MgCdSSe (Pmc2<sub>1</sub>) by r2SCAN+D3(BJ) → volume 25.3 Å^3/atom
Cd6MgSe3Te4 (R3m) by HSEsol → average electron effective mass 0.11 mₑ
TiRuPdGa (I-4m2), at the lattice parameters of ZrRuPdGa by TM → computed energy band gap 0.00 eV
Be<sub>2</sub>ZnSSe<sub>2</sub> (Cmc2<sub>1</sub>) by WC → computed minimum vertical band gap 3.146 eV